InGaAl3N5 in R3m was studied in DFT (PBE), where its hole mass (harmonic mean over directions) equals 0.680 m_e.

Within mBJ, sodium hydroxide (NaOH) in Pbcm (biaxially strained by +1.5% in the (010) plane) (remark: doubtful) is found to have a hole mass (harmonic mean over directions) of 2.463 m_e.